Computed values

Formula, Case, Functional, Remark, Result
a-SiO₂ with a surface OH coverage of 4.1 per nm², "reaction PH2(tBu) → C4H10P* + H* (by P-H scission, with the H going to the surface's O, opening one of the surface's Si-O bonds; PH2(tBu) = (tert-butyl)phosphine), 1.45 nm² cell", HSE06-D3(BJ)//r2SCAN+rVV10, r2SCAN+rVV10 missed its lab check on barriers; a lower path may exist; one patch of a glass that a learned potential made; the slab has a lower form, activation barrier (from the adsorbed state) 2.55 eV; transition-state energy (relative to the separated reactants) 1.57 eV
InCl₃ on an a-InGaZnO₄ surface with an OH density of 6.9 nm⁻², "coverage 0.86 per nm², intact", r2SCAN+rVV10, "partly dissociated, with a bond stretched by over 18%; one small patch, and a learned potential made the glass; the surface is metastable, as it has a lower form; a bond of the surface opens", net Bader charge on the adsorbate -0.07 e; vacuum level shift on adsorption 0.65 eV